Simulation summary

Ca2AuSb in Amm2, orthorhombic | r²SCAN+rVV10 | electrons per atom (filled shells, Au 5d) 9.8 | band centre from the Fermi level (filled shells, Au 5d) -4.34 eV | electrons per atom (filled shells, Sb 5s) 1.8 | band centre from the Fermi level (filled shells, Sb 5s) -8.95 eV | electrons per atom (filled shells, Sb 5p) 4.8 | band centre from the Fermi level (filled shells, Sb 5p) -1.89 eV
PdCu2Au in I4/mmm, tetragonal | r²SCAN | shear modulus 51.0 GPa | Young's modulus 139 GPa | Poisson ratio 0.36 | density 12.9 g/cm³ | hydrostatic bulk modulus 167 GPa | universal anisotropy index 2.5
Co2MnSe4 in Fd-3m | r²SCAN | gap slope with pressure 3.7 meV/GPa | calculated gap slope with log volume -0.32 eV | calculated least direct gap slope with log volume 0.20 eV | log moment slope with log volume 0.30 | hydrostatic bulk modulus 86.5 GPa
C32H28Ag2F2N2O4 in P-1, triclinic | r²SCAN+rVV10 | electrons per atom (filled shells, Ag 4d) 9.8 | band centre from the valence band top (filled shells, Ag 4d) -1.96 eV | electrons per atom (filled shells, C 2p) 2.8 | band centre from the valence band top (filled shells, C 2p) -5.35 eV | electrons per atom (filled shells, O 2p) 4.7 | band centre from the valence band top (filled shells, O 2p) -3.78 eV
C7H8ClCuN3O2 in P-1, triclinic | r²SCAN+rVV10 | nearest neighbours (N–H) 1.04 Å | nearest neighbours (C–H) 1.08 Å | nearest neighbours (C–O) 1.23 Å | nearest neighbours (C–N) 1.28 Å | nearest neighbours (Cu–O) 1.94 Å | nearest neighbours (Cu–Cl) 2.29 Å
Ca2RhPtP2 in Pmc2_1, orthorhombic | r²SCAN | resistivity times mean free path along worst axis 32.7 ×10⁻¹⁶ Ω m²
CuAgSn4 in C2/c | r²SCAN | formation energy 0.17 eV/atom
LaO2 in P-1, triclinic | r²SCAN | volume 16.4 Å³/atom
V6AuSn in Pm-3, cubic | r²SCAN | permittivity at 633 nm (ε1) 4.7 | permittivity at 633 nm (ε2) 27
C9H8N4O2S in P-1, triclinic | r²SCAN+rVV10 | mean Bader basin volume (C) 9.5 Å³ | mean Bader basin volume (H) 5.2 Å³ | mean Bader basin volume (O) 16.4 Å³ | mean Bader basin volume (N) 12.7 Å³ | mean Bader basin volume (S) 22.9 Å³
ZrNb2Ru in Immm, orthorhombic | r²SCAN | reflectance (450 nm) 59 % | reflectance (550 nm) 61 % | reflectance (633 nm) 62 % | reflectance (650 nm) 63 %
K2LaPuO4 in P2/m, monoclinic | r²SCAN | sizes of spin moments (with spin-orbit coupling, Pu) 4.20 μB